r²SCAN predicts that Sr2FeTiO6 (#12) has a formation energy per atom of -2.83 eV atom⁻¹. HSE predicts that Lu11Ag9F42 (#174) has a formation energy per atom of -3.31 eV atom⁻¹.